{"compound": "InGaZnO4 (IGZO)", "space_group": "No. 10", "system": "Ga self-interstitial (Ga_i), cation-ordered structure, total magnetic moment 0 μB for q = +3 and 1 μB for q = +2, metastable configuration at q = +3", "method": "HISS", "remark": "the same atoms are lower as another defect; one charge is never the lowest (negative U); from an extrapolated curve; such barriers missed their lab check, and real ones can be far lower", "Eb,n (classical, CC diagram, q = +3 before capture) [eV]": 0.04, "electron capture barrier from Marcus theory (initial charge state +3) [eV]": 0.06, "Marcus barrier for hole capture in charge state +2 [eV]": 0.96}